Relaxed structures from a DFT study of O on As's site at the perfect screw dislocation in GaAs (F-43m)

They can include metastable forms and reference structures, such as a clean host or a free molecule. Learned potentials proposed many of the starting structures, and made any amorphous part.

The defect in the dipole's cell (As287Ga288O, charge +1), relaxed in r2SCAN:
576
Lattice="21.2493 -19.6576 2.0034 20.655 19.6576 -2.0062 0 0 16.0337" pbc="T T T"
Ga 30.11 10.222 -0.97
As 13.828 9.375 -0.78
As 27.783 9.441 -0.761
Ga 13.829 6.914 -0.692
As 25.478 6.164 -0.563
Ga 16.149 10.185 -0.611
Ga 23.128 10.253 -0.572
As 16.146 12.639 -0.585
Ga 25.433 13.552 -0.598
As 18.511 6.122 -0.509
Ga 20.824 6.959 -0.488
As 20.812 9.416 -0.537
As 23.116 12.713 -0.515
Ga 18.456 13.476 -0.489
Ga 18.542 3.669 -0.357
As 18.436 15.931 -0.345
Ga 20.734 16.782 -0.308
Ga 40.683 0.393 0.002
As 20.639 19.233 -0.05
Ga 5.783 0.483 0.111
As 25.705 -3.656 0.393
Ga 14.121 -2.956 0.387
As 5.682 2.924 0.387
Ga 35.955 3.605 0.445
Ga 28.018 -2.806 0.478
Ga 30.067 0.48 0.471
As 33.666 2.733 0.642
Ga 7.997 3.701 0.622
As 11.852 -3.884 0.695
As 8.003 6.168 0.734
As 30.406 -6.926 0.829
Ga 11.811 -6.302 0.777
Ga 31.291 6.943 0.912
As 10.331 9.41 0.974
As 31.294 9.404 0.987
As 9.46 -6.977 1.12
Ga 10.322 6.949 1.06
Ga 32.712 -6.109 1.172
As 32.698 -3.636 1.244
As 28.943 6.253 1.233
Ga 12.662 10.184 1.193
As 12.723 2.791 1.33
Ga 28.959 3.831 1.323
Ga 26.623 10.266 1.287
As 15.01 6.103 1.361
Ga 24.313 6.986 1.449
As 17.321 9.378 1.41
As 24.301 9.445 1.415
As 26.619 12.732 1.358
Ga 14.981 13.447 1.412
Ga 7.04 -2.77 1.525
Ga 15.026 3.641 1.518
As 21.997 6.149 1.523
Ga 17.329 6.922 1.47
Ga 19.636 10.214 1.466
As 19.624 12.67 1.51
Ga 21.934 13.51 1.512
As 4.739 -3.643 1.579
Ga 35.025 -2.921 1.572
As 26.671 2.9 1.603
As 10.71 -0.566 1.663
As 19.717 2.849 1.684
Ga 22.022 3.692 1.672
As 21.899 15.965 1.669
As 34.923 -0.479 1.933
Ga 12.944 0.373 1.921
Ga 26.613 0.431 1.936
As 17.509 -0.451 2.026
As 24.345 -0.398 2.003
Ga 2.266 0.434 1.995
Ga 19.806 0.4 1.974
Ga 37.226 0.373 2.003
As 6.952 -0.332 2.096
As 19.988 -16.814 2.29
Ga 22.293 -15.96 2.306
As 22.201 -3.691 2.294
Ga 17.573 -2.905 2.28
Ga 24.503 -2.84 2.333
As 22.275 -13.503 2.448
As 19.923 -6.988 2.448
As 15.271 -3.752 2.408
As 37.169 2.813 2.392
Ga 4.524 3.73 2.407
Ga 17.618 -12.748 2.499
Ga 24.587 -12.662 2.52
Ga 19.93 -9.447 2.498
Ga 15.281 -6.21 2.545
Ga 22.232 -6.146 2.451
As 15.307 -13.587 2.602
As 17.619 -10.288 2.551
As 24.59 -10.202 2.55
As 26.912 -6.899 2.605
As 29.269 -3.614 2.608
Ga 10.611 -2.915 2.615
Ga 26.902 -9.355 2.68
As 9.169 3.017 2.724
Ga 12.967 -9.485 2.764
As 12.971 -7.032 2.776
Ga 29.241 -6.081 2.779
Ga 32.485 3.648 2.751
As 32.478 6.11 2.854
Ga 29.992 0.639 2.988
Ga 30.117 10.243 3.044
Ga 9.07 0.61 3.068
As 11.517 6.115 3.132
As 33.918 -7.025 3.167
Ga 8.291 -6.105 3.187
Ga 11.518 3.646 3.231
Ga 31.582 -2.895 3.311
As 30.135 3.042 3.297
Ga 13.836 6.922 3.329
Ga 27.786 7.012 3.288
As 13.828 9.382 3.251
As 27.786 9.466 3.274
As 8.313 -3.632 3.361
Ga 16.151 10.185 3.4
Ga 23.126 10.244 3.437
As 16.148 12.639 3.428
Ga 25.43 13.539 3.404
As 36.229 -3.759 3.547
As 18.505 6.111 3.499
As 25.472 6.185 3.455
Ga 20.82 6.95 3.519
As 20.809 9.408 3.47
As 23.114 12.703 3.491
Ga 18.457 13.479 3.524
Ga 3.544 -2.837 3.643
As 16.218 2.817 3.586
Ga 25.494 3.729 3.584
Ga 38.525 -2.909 3.68
As 23.19 2.886 3.7
Ga 18.533 3.654 3.654
As 18.432 15.935 3.671
Ga 20.73 16.787 3.708
As 38.466 -0.457 3.943
As 27.896 -0.328 3.932
As 3.374 -0.396 3.987
As 20.961 -0.423 4.008
Ga 16.271 0.375 3.974
Ga 23.235 0.437 3.986
Ga 40.75 0.398 3.998
As 20.631 19.236 3.998
As 13.941 -0.478 4.073
Ga 5.643 0.439 4.075
Ga 33.91 0.365 4.053
As 23.47 -16.773 4.287
Ga 18.819 -16.001 4.33
As 18.739 -3.725 4.3
Ga 21.04 -2.875 4.271
As 31.671 -0.561 4.296
Ga 18.762 -6.181 4.448
As 25.699 -3.635 4.395
Ga 14.08 -2.926 4.395
As 5.701 2.909 4.398
As 18.8 -13.543 4.481
As 25.755 -13.472 4.531
Ga 21.109 -12.699 4.463
As 21.104 -10.24 4.504
Ga 23.418 -9.398 4.539
As 16.455 -7.021 4.536
As 23.412 -6.939 4.479
Ga 28.005 -2.767 4.46
Ga 35.987 3.628 4.459
Ga 16.458 -9.478 4.572
Ga 25.726 -6.094 4.566
As 33.687 2.78 4.65
Ga 14.146 -12.763 4.65
Ga 28.068 -12.649 4.7
As 14.148 -10.31 4.721
As 28.072 -10.197 4.705
As 11.746 -3.663 4.681
Ga 7.989 3.837 4.683
As 30.411 -6.961 4.84
Ga 11.762 -6.151 4.777
As 7.981 6.26 4.758
Ga 30.398 -9.415 4.93
Ga 31.288 6.939 4.92
As 10.334 9.422 4.987
As 31.291 9.4 4.994
As 9.453 -6.949 5.138
Ga 10.326 6.963 5.068
Ga 32.766 -6.294 5.168
As 32.814 -3.881 5.226
Ga 12.662 10.189 5.238
As 28.963 6.175 5.257
Ga 26.611 10.277 5.309
As 12.718 2.739 5.37
Ga 28.966 3.714 5.378
As 15.007 6.08 5.376
As 17.322 9.373 5.42
As 24.295 9.443 5.43
As 26.603 12.733 5.377
Ga 14.985 13.437 5.431
Ga 7.059 -2.812 5.5
Ga 15.025 3.613 5.54
As 21.992 6.152 5.536
Ga 17.326 6.914 5.48
Ga 24.305 6.985 5.469
Ga 19.638 10.211 5.474
As 19.63 12.669 5.518
Ga 21.943 13.513 5.519
As 4.746 -3.661 5.58
Ga 35.082 -2.961 5.565
As 26.651 2.925 5.606
Ga 9.034 0.558 5.675
As 19.717 2.85 5.695
Ga 22.022 3.697 5.685
As 21.912 15.971 5.675
As 35.145 -0.515 5.928
Ga 26.724 0.484 5.899
As 17.509 -0.456 5.983
As 6.825 -0.389 6.026
As 24.43 -0.378 6.006
Ga 19.795 0.4 5.968
Ga 37.382 0.369 6.009
Ga 12.85 0.331 6.137
Ga 2.27 0.436 6.052
As 20.006 -16.811 6.299
Ga 22.305 -15.961 6.312
As 22.214 -3.679 6.31
Ga 17.565 -2.907 6.279
Ga 24.519 -2.824 6.349
As 15.265 -3.758 6.391
As 37.198 2.804 6.393
Ga 4.523 3.732 6.393
As 22.285 -13.504 6.457
Ga 17.63 -12.736 6.51
Ga 24.594 -12.66 6.53
Ga 19.938 -9.438 6.511
As 19.931 -6.979 6.463
Ga 15.279 -6.215 6.542
Ga 22.242 -6.136 6.463
As 15.319 -13.571 6.62
As 17.626 -10.277 6.565
As 24.588 -10.205 6.558
As 26.901 -6.922 6.606
As 29.226 -3.646 6.586
Ga 12.964 -9.484 6.742
Ga 26.905 -9.379 6.681
As 12.962 -7.027 6.727
As 9.164 2.874 6.657
Ga 29.22 -6.102 6.771
Ga 10.61 -3.016 6.828
Ga 32.451 3.627 6.784
As 31.672 -0.611 6.851
As 32.465 6.094 6.861
Ga 31.58 -3.029 7.111
As 10.694 -0.588 7.084
As 11.502 6.111 7.137
Ga 30.11 10.228 7.054
As 33.914 -7.018 7.24
Ga 8.27 -6.111 7.211
Ga 11.473 3.646 7.206
As 30.142 2.86 7.337
Ga 13.832 6.902 7.339
Ga 27.789 6.996 7.284
As 13.834 9.359 7.266
As 27.783 9.449 7.277
As 8.271 -3.652 7.402
Ga 16.153 10.178 7.411
Ga 23.127 10.254 7.448
As 16.152 12.632 7.443
Ga 25.432 13.553 7.423
As 18.511 6.123 7.511
As 25.475 6.173 7.467
Ga 20.823 6.96 7.532
As 20.812 9.417 7.482
As 23.116 12.713 7.505
Ga 18.461 13.471 7.532
As 36.231 -3.773 7.572
Ga 3.56 -2.83 7.646
As 16.242 2.82 7.605
Ga 25.503 3.717 7.627
Ga 38.52 -2.913 7.702
As 23.194 2.884 7.712
Ga 18.543 3.669 7.665
As 18.437 15.925 7.682
Ga 20.734 16.78 7.714
Ga 33.805 0.295 7.851
As 38.43 -0.469 8.023
As 3.48 -0.384 8.006
As 20.961 -0.415 8.016
As 27.795 -0.377 7.974
Ga 16.43 0.382 7.981
Ga 23.267 0.434 7.988
Ga 40.713 0.395 8.044
As 20.648 19.229 7.99
As 14.188 -0.502 8.062
Ga 5.783 0.484 8.13
Ga 30.025 0.525 8.234
As 23.467 -16.768 8.305
Ga 18.836 -15.994 8.34
As 18.731 -3.716 8.307
Ga 21.035 -2.868 8.28
As 25.712 -3.645 8.404
Ga 14.122 -2.955 8.407
As 5.683 2.926 8.406
Ga 35.973 3.59 8.449
As 18.81 -13.54 8.489
As 25.759 -13.467 8.545
Ga 21.117 -12.696 8.47
As 21.111 -10.239 8.513
Ga 23.423 -9.396 8.55
As 16.443 -7.015 8.546
As 23.418 -6.94 8.489
Ga 18.755 -6.175 8.457
Ga 28.026 -2.791 8.495
Ga 16.448 -9.475 8.583
Ga 25.732 -6.097 8.574
As 33.675 2.709 8.625
Ga 7.997 3.704 8.64
Ga 14.133 -12.755 8.661
Ga 28.066 -12.623 8.746
As 14.128 -10.29 8.73
As 28.074 -10.172 8.73
As 11.853 -3.882 8.714
As 30.403 -6.932 8.842
Ga 11.812 -6.301 8.797
As 8.004 6.173 8.752
Ga 30.404 -9.396 8.944
Ga 31.292 6.936 8.932
As 10.33 9.419 8.994
As 31.293 9.398 9.006
As 9.461 -6.973 9.14
Ga 10.323 6.955 9.078
Ga 32.713 -6.143 9.189
As 32.71 -3.667 9.237
Ga 12.655 10.206 9.223
As 12.723 2.79 9.349
As 28.963 6.19 9.26
Ga 26.622 10.27 9.317
Ga 29.003 3.748 9.362
As 15.012 6.099 9.388
As 17.322 9.379 9.434
As 24.3 9.448 9.438
As 26.618 12.735 9.381
Ga 14.977 13.459 9.43
Ga 7.041 -2.769 9.544
Ga 15.026 3.639 9.54
As 21.995 6.152 9.545
Ga 17.329 6.923 9.491
Ga 24.309 6.989 9.476
Ga 19.636 10.214 9.486
As 19.624 12.67 9.533
Ga 21.934 13.51 9.532
As 4.74 -3.642 9.599
Ga 35.039 -2.942 9.55
As 26.691 2.89 9.621
As 10.709 -0.566 9.68
As 19.719 2.85 9.705
Ga 22.024 3.695 9.698
As 21.898 15.964 9.691
As 34.839 -0.521 9.927
Ga 12.942 0.373 9.939
As 24.424 -0.386 10.04
Ga 37.167 0.348 10.029
Ga 2.271 0.436 10.022
Ga 19.808 0.401 10.005
Ga 26.723 0.428 9.999
As 17.511 -0.45 10.05
As 6.954 -0.331 10.114
As 19.998 -16.811 10.318
Ga 22.301 -15.953 10.33
As 22.216 -3.683 10.313
Ga 17.574 -2.905 10.301
As 15.272 -3.753 10.427
Ga 24.524 -2.833 10.357
As 37.144 2.786 10.412
Ga 4.527 3.736 10.427
As 22.283 -13.495 10.469
Ga 17.62 -12.752 10.515
Ga 24.595 -12.65 10.54
Ga 19.933 -9.446 10.516
As 19.929 -6.985 10.466
Ga 22.24 -6.14 10.469
As 15.308 -13.598 10.615
As 17.62 -10.29 10.569
As 24.603 -10.186 10.568
As 26.94 -6.862 10.618
Ga 15.28 -6.211 10.565
As 29.316 -3.525 10.612
Ga 10.611 -2.914 10.633
Ga 26.918 -9.327 10.696
As 9.171 3.02 10.741
Ga 12.967 -9.489 10.785
As 12.97 -7.036 10.797
Ga 29.278 -6.021 10.786
Ga 30.332 0.369 10.772
Ga 32.477 3.624 10.762
As 32.478 6.085 10.865
Ga 9.071 0.613 11.084
As 11.517 6.12 11.149
Ga 30.116 10.235 11.062
As 33.906 -6.994 11.204
Ga 8.29 -6.104 11.208
Ga 31.64 -2.634 11.211
Ga 11.518 3.65 11.248
As 30.2 2.821 11.287
Ga 13.833 6.933 11.348
Ga 27.801 6.981 11.302
As 13.824 9.397 11.271
As 27.79 9.443 11.289
As 8.314 -3.631 11.38
O 31.825 -0.699 11.437
Ga 16.148 10.196 11.418
As 16.138 12.651 11.45
Ga 25.428 13.544 11.423
As 18.504 6.112 11.518
As 25.478 6.175 11.471
Ga 20.817 6.953 11.538
As 20.808 9.41 11.489
Ga 23.123 10.246 11.456
As 23.114 12.704 11.51
Ga 18.451 13.482 11.542
As 36.204 -3.751 11.567
As 16.218 2.814 11.604
Ga 25.512 3.717 11.603
Ga 38.504 -2.914 11.698
Ga 3.542 -2.836 11.661
As 23.203 2.881 11.717
Ga 18.53 3.655 11.672
As 18.418 15.937 11.69
Ga 20.718 16.785 11.725
As 28.122 -0.339 11.946
As 38.42 -0.465 11.965
As 3.381 -0.395 12.008
As 20.988 -0.422 12.027
Ga 33.514 0.153 12.005
Ga 16.265 0.373 11.992
Ga 23.277 0.43 12.011
Ga 40.716 0.393 12.019
As 20.622 19.235 12.006
As 13.937 -0.48 12.09
Ga 5.648 0.442 12.093
As 23.474 -16.77 12.31
As 18.745 -3.726 12.317
Ga 21.048 -2.875 12.289
Ga 18.801 -16.016 12.352
As 25.726 -3.63 12.411
Ga 14.078 -2.928 12.412
As 5.704 2.913 12.415
As 18.789 -13.556 12.5
As 25.761 -13.464 12.549
Ga 21.102 -12.704 12.482
As 21.104 -10.243 12.522
As 23.423 -6.936 12.494
Ga 18.763 -6.184 12.465
Ga 28.036 -2.761 12.5
Ga 35.896 3.526 12.477
Ga 16.454 -9.487 12.59
Ga 23.42 -9.396 12.557
As 16.455 -7.028 12.554
Ga 25.74 -6.088 12.584
Ga 14.144 -12.784 12.668
Ga 28.073 -12.634 12.717
As 14.146 -10.327 12.739
As 28.08 -10.177 12.721
As 11.745 -3.666 12.699
As 33.566 2.639 12.665
Ga 7.992 3.844 12.698
Ga 11.76 -6.154 12.796
As 7.984 6.269 12.773
Ga 30.403 -9.382 12.943
As 30.408 -6.918 12.852
Ga 31.288 6.916 12.937
As 10.331 9.441 12.998
As 31.29 9.382 13.008
Ga 32.724 -6.129 13.148
Ga 10.328 6.978 13.081
As 9.452 -6.955 13.155
As 32.736 -3.674 13.219
Ga 12.646 10.249 13.232
As 28.981 6.1 13.25
Ga 26.611 10.275 13.314
As 12.717 2.74 13.386
Ga 29.017 3.613 13.381
As 15.008 6.082 13.388
As 17.32 9.377 13.435
As 24.296 9.44 13.444
As 26.603 12.731 13.388
Ga 14.967 13.466 13.446
Ga 7.06 -2.811 13.517
As 21.991 6.151 13.55
Ga 17.325 6.917 13.496
Ga 24.306 6.98 13.48
Ga 19.636 10.214 13.491
As 19.628 12.672 13.534
Ga 21.94 13.514 13.536
As 4.746 -3.658 13.598
Ga 35.052 -2.925 13.586
As 26.675 2.898 13.616
Ga 15.024 3.615 13.555
Ga 9.036 0.561 13.692
As 19.717 2.848 13.706
Ga 22.023 3.696 13.695
As 21.909 15.972 13.688
As 34.948 -0.503 13.924
Ga 26.85 0.46 13.912
As 17.506 -0.459 13.993
As 6.829 -0.388 14.043
As 24.507 -0.38 14.015
Ga 37.235 0.347 13.987
Ga 19.792 0.397 13.972
Ga 2.263 0.435 14.064
Ga 12.847 0.331 14.153
As 19.991 -16.817 14.32
Ga 22.294 -15.965 14.331
As 22.225 -3.681 14.324
Ga 17.563 -2.911 14.292
As 15.264 -3.762 14.406
Ga 24.534 -2.826 14.364
As 37.152 2.785 14.414
Ga 4.522 3.731 14.408
As 22.281 -13.507 14.474
Ga 17.594 -12.777 14.528
Ga 24.592 -12.659 14.547
Ga 19.925 -9.454 14.527
As 19.929 -6.99 14.478
Ga 22.243 -6.142 14.478
As 15.277 -13.642 14.637
As 17.61 -10.306 14.581
As 24.592 -10.201 14.575
As 26.914 -6.908 14.626
Ga 15.276 -6.22 14.558
As 29.262 -3.608 14.615
Ga 26.909 -9.368 14.7
As 12.96 -7.036 14.743
As 9.165 2.878 14.672
Ga 12.961 -9.495 14.758
Ga 29.232 -6.064 14.798
Ga 10.609 -3.016 14.844
Ga 32.395 3.589 14.825
As 31.628 -0.385 14.934
As 32.455 6.069 14.882
As 10.693 -0.588 15.101
As 11.501 6.116 15.148
As 33.883 -6.94 15.219
Ga 8.27 -6.113 15.226
Ga 31.573 -2.777 15.175
Ga 11.474 3.651 15.22
Ga 27.793 6.986 15.262
As 8.271 -3.653 15.418
As 30.107 2.82 15.42
As 36.201 -3.745 15.598
As 16.241 2.819 15.618
Ga 25.506 3.705 15.629
Ga 38.497 -2.905 15.719
Ga 3.558 -2.829 15.661
As 23.192 2.88 15.717
As 38.388 -0.458 15.99
As 3.479 -0.383 16.018
As 20.955 -0.42 16.011
As 27.829 -0.385 16.047
Ga 33.689 0.288 15.99
Ga 16.429 0.381 15.992
Ga 23.261 0.428 15.964
As 14.187 -0.502 16.076
As 23.465 -16.77 16.319
As 18.728 -3.721 16.32
Ga 21.033 -2.872 16.288
Ga 18.798 -16.01 16.353
As 18.792 -13.554 16.505
Ga 21.103 -12.707 16.483
As 21.103 -10.249 16.529
As 23.412 -6.949 16.506
Ga 18.752 -6.181 16.47
As 25.759 -13.469 16.56
Ga 16.441 -9.484 16.597
Ga 23.415 -9.405 16.564
As 16.441 -7.021 16.56
Ga 25.725 -6.109 16.592
Ga 14.118 -12.774 16.676
As 14.123 -10.303 16.744
As 28.075 -10.172 16.747
Ga 28.066 -12.623 16.761
Ga 30.404 -9.39 16.96
